W (Im-3m), interstitial C, most stable site, C next to 6 W, C taken from CH4 with release of H2 / DFT-r2SCAN (remark: this method missed its lab check on heats of solution) / heat of solution without zero-point correction 3.37 eV / ZPE-corrected solution energy 2.83 eV
reaction Ru(chd)(CO)3* → Ru(CO)3* + chd* on Ru/Si-terminated CsCl-type RuSi(110), chd: 1,3-cyclohexadiene / harmonic transition-state theory on RPBE//rev-vdW-DF2 (remark: the path may rise further; only an estimate, as no saddle converged) / log10(k_rev/s⁻¹) at 300 °C, per site at unit coverages 0.3 / reactive sticking coefficient at 300 °C (log10) -14.4
reaction chain-C6* → 2 CCC* on Al/Ni-terminated NiAl(110), chain-C6: a chain of bare carbon atoms / r2SCAN+rVV10//rev-vdW-DF2 (remark: the same calculation in rev-vdW-DF2 missed its lab check) / forward activation barrier from the adsorbed reactant 1.35 eV
OH-terminated amorphous SiO2 (4.1 OH nm⁻²), surface Si atom (bonded to 3 O, and to O of the adsorbate; 1.2 Å below the adsorbate-free surface's top heavy atom) beside reacted MeCHO (inserted into a surface Si-O bond), surface concentration Γ = 0.69 nm⁻² / r2SCAN ΔSCF on r2SCAN+rVV10 geometries (remark: its lab check passed, but had no case like this; one small patch, and a learned potential made the glass; the surface is metastable, as it has a lower form; other products may be lower) / silicon 2p3/2 ionisation energy referred to the adsorbate-free surface's vacuum level after calibration against a single measured line 108.76 eV / ΔEB(Si 2p3/2) relative to the substrate line -0.10 eV / ΔBE_initial(Si 2p3/2) vs. substrate peak -0.31 eV / relaxation contribution to the Si 2p3/2 chemical shift with respect to the substrate peak 0.21 eV
nitrogen at the coherent interface between copper (111) and bilayer hexagonal BN, 0.66 nm² of interface per solute atom, surface cell ratio 1:1, relative rotation 0°, residual BN strain 0.7% / 0.7% / rev-vdW-DF2 (remark: the same calculation in r2SCAN missed its lab check; an idealized interface, with no sites tried inside the BN) / Rice-Wang change in work of separation per solute atom, solute on the Cu fracture surface (negative if embrittling) 0.18 eV
reaction Mo((CH3)3CN)(NH3)* → Mo((CH3)3CN)* + NH3* on Mo/N-terminated β-Mo2N(001) / RPBE//rev-vdW-DF2 / forward activation barrier from the adsorbed reactant 0.72 eV
product complex of the gas-phase protolysis IrCp(CO)2 + HI → IrI(CO)2 + CpH, singlet spin state / ωB97M-V//ωB97X-D3(BJ) (remark: not checked against measurements) / ΔH(298 K) relative to separated reactants -56.3 kJ mol⁻¹
zinc-blende SiGe (F-43m), vacancy of Si, an ordered alloy, net spin 1 μB at charge +1 and 0 μB at charge 0 / HISS (remark: the spin is unsure; this method missed its lab check) / (1+/0) CTL above the VBM 0.43 eV / (1+/0) CTL below the CBM 0.92 eV
AlN, O-on-N substitution complexed with a vacancy on the Al sublattice (O_N–V_Al), charge +1, spin 3/2, about Cs symmetry, nucleus: Al with 4 N at 1.87 to 1.88 Å, 1.88 Å from the atom with the most spin, mean of 2 alike, the lower in isotropic coupling's size of 2 such / DFT-HSE06 (remark: a state with opposed spins is lower; the ground state is unsure) / ²⁷Al quadrupolar coupling constant -3.06 MHz / EFG asymmetry parameter η 0.88 / net spin within the atom's Voronoi cell 0.001 electrons / Ns↑ − Ns↓ in the atom's PAW sphere -0.003 electrons / p contribution to the site's PAW-sphere spin magnetisation -0.005 electrons / d-projected spin magnetization within the atom's PAW sphere 0.005 electrons
gaseous B(PH3), name: (phosphine)boron / ωB97M-V//ωB97X-D3(BJ) (remark: a ground state's spin is unsure) / boron 2p content of the orbital vacated by vertical electron removal 71 % / hydrogen 1s content of the orbital vacated by vertical electron removal 13 % / phosphorus 3p content of the orbital vacated by vertical electron removal 6 % / hole-orbital weight outside the occupied free-atom shells (vertical ionization) 10 % / r_rms (ionized orbital, vertical ionization) 1.7 Å
neutral Be atom interacting with a neutral V atom in vacuum, energies in the center-of-mass system, classical scattering by the repulsive branch of the lowest state identified / scalar-relativistic LDA (remark: not checked against measurements) / σMT(E = 100 eV) 1.69 Å² / σMT(E = 300 eV) 0.887 Å² / σMT(E = 1000 eV) 0.360 Å² / σMT(E = 3000 eV) 0.138 Å²
RuAl(110) (clean surface), surface Ru atom (bonded to H, 6 Al and 4 Ru; level with the adsorbate-free surface's top heavy atom; one of 2 alike) beside reacted B2H6 (split into B2H4 (on Ru) and 2 × H (on Ru)), surface concentration Γ = 1.00 nm⁻² / r2SCAN ΔSCF on r2SCAN+rVV10 geometries (remark: its lab check passed, but had no case like this; other products may be lower) / ΔEB(Ru 3d5/2) relative to the substrate line -0.07 eV / ΔBE_initial(Ru 3d5/2) vs. substrate peak -0.04 eV / relaxation contribution to the Ru 3d5/2 chemical shift with respect to the substrate peak -0.03 eV
freestanding (011)-oriented Hf0.5Zr0.5O2 thin film 8 cation layers thick, cut from the ferroelectric orthorhombic Pca2_1 phase, polar axis: c, ordering: alternate Hf/Zr planes, surface substitution: O → NH, count on each face: 3 per 37 Å² cell / r2SCAN+rVV10 (remark: not checked against measurements; it may have no barrier to the lower form; sensitive to the arrangement of H; only metastable) / E_vac(P+ face) − E_vac(P− face) -0.76 eV
β-phase Si3N4(0001) covered by 6.0 OH and 6.0 NH per nm², reaction O-H* + Mo(MeCp)(CO)2(NO) → O-Mo(CO)2(NO)* + MeCpH (Mo(MeCp)(CO)2(NO) = dicarbonyl(methylcyclopentadienyl)(nitrosyl)molybdenum), 1.50 nm² supercell / optB88-vdW//r2SCAN+rVV10 (remark: not checked against measurements; the slab has a lower form) / ΔE, separated reactants → separated products 0.79 eV
the aqueous equilibrium [Pb(H2O)6]²⁺ ⇌ [Pb(OH)(H2O)4]⁺ + H2O + H⁺ / ωB97M-V/C-PCM//B3LYP-D4 with no outer waters and a literature proton hydration energy (remark: the same calculation in ωB97M-V/SMD missed its lab check) / dissociation constant (pKa, 25 °C) 1.1
gas-phase reaction SiBr4 + H2S → SiBr3(SH) + HBr / PBE0-D3(BJ) (remark: not checked against measurements) / ΔH(298 K) of reaction 23.2 kJ mol⁻¹ / ΔS_rxn at 298 K and 1 bar 15 J/(mol K)